Mn<sub>4</sub>Si<sub>4</sub>Ti<sub>3</sub> [No. 71] by r²SCAN → electronic DOS at the Fermi energy 0.38 per eV per atom
B<sub>4</sub>BaLa<sub>3</sub>O<sub>12</sub> [No. 155] by r²SCAN → electronic DOS at the Fermi energy 0.54 per eV per atom
MnZn<sub>5</sub> [No. 38] by r²SCAN → electronic DOS at the Fermi energy 0.39 per eV per atom
NbPt<sub>4</sub>Rh<sub>4</sub> [No. 139] by r²SCAN → electronic DOS at the Fermi energy 0.81 per eV per atom
C<sub>2</sub>La<sub>6</sub>NS<sub>3</sub> [No. 12] by r²SCAN → electronic DOS at the Fermi energy 0.20 per eV per atom
YCo2Al3 [Cmcm] by r²SCAN → electronic DOS at the Fermi energy 0.60 per eV per atom
Cu<sub>3</sub>RhY<sub>3</sub> [No. 12] by r²SCAN → electronic DOS at the Fermi energy 0.61 per eV per atom
InPd<sub>14</sub>Zr [No. 123] by r²SCAN → electronic DOS at the Fermi energy 0.85 per eV per atom
Au<sub>2</sub>In<sub>3</sub>PdSc<sub>3</sub> [No. 189] by r²SCAN → electronic DOS at the Fermi energy 0.37 per eV per atom
As<sub>4</sub>Hf<sub>2</sub>Ni<sub>4</sub>Ti [No. 6] by r²SCAN → electronic DOS at the Fermi energy 0.19 per eV per atom
AsPdPt<sub>14</sub> [No. 38] by r²SCAN → electronic DOS at the Fermi energy 1.07 per eV per atom
KPb<sub>2</sub>Pt<sub>2</sub> [No. 12] by r²SCAN → electronic DOS at the Fermi energy 0.51 per eV per atom